tetragonal HfO2, substitutional Ag impurity at the Hf site by DD-RSH-CAM -> emission bandwidth at 300 K for electron capture by a center of charge -2 0.78 eV
luzonite Ga0.75Al0.25As, substitutional Pt impurity at the Al site, chemically ordered alloy by hybrid DFT (HSE06) (remark: a lower state may be missing) -> emission bandwidth at 300 K for electron capture by a center of charge 0 0.23 eV